Simulation summary

[HSE06 ΔSCF on r²SCAN+rVV10 geometries] Si(111) surface with each topmost Si atom capped by one CH3, surface Si atom (bonded to 3 Si, and to F of the adsorbate; 2.0 Å below the adsorbate-free surface's top heavy atom) beside reacted ClF3 (split into ClF (with no bond to the surface), CH3F (with CH3 from the slab, with no bond to the surface) and F (on Si)), surface coverage 0.87 nm⁻² (remark: other products may be lower): binding energy E_b of the silicon 2p3/2 level with respect to the vacuum level of the surface without adsorbates (calibrated to one measured line) = 104.35 eV, XPS chemical shift of Si 2p3/2 from the substrate component = 1.20 eV